interfacial O-vacancy–NH complex at the monoclinic HfO2(001)/amorphous SiO2 interface, 0.7 Å from interface 1 in m-HfO2 / hybrid DFT (HSE06) (remark: one site in one model; not checked against measurements) / passivation reaction energy (negative if exothermic) exchanging atoms with N2 molecules and H2 molecules (Fermi level at mid-gap of monoclinic HfO2) 0.15 eV / passivation reaction energy (negative if exothermic) from NH3, releasing H2 (Fermi level at mid-gap of monoclinic HfO2) 1.27 eV
O vacancy with added NH near the interface of SiO2 on Si0.75Ge0.25(001) strained to Si, 0.3 Å deep in Si0.75Ge0.25, measured from interface 1 / hybrid DFT (HSE06) (remark: one site in one model; not checked against measurements) / reaction energy for passivation exchanging atoms with gas-phase N2 and H2, Fermi level at mid-gap of Si0.75Ge0.25, exothermic negative -2.58 eV / passivation reaction energy (negative if exothermic) from NH3, releasing H2 (Fermi level at mid-gap of Si0.75Ge0.25) -1.47 eV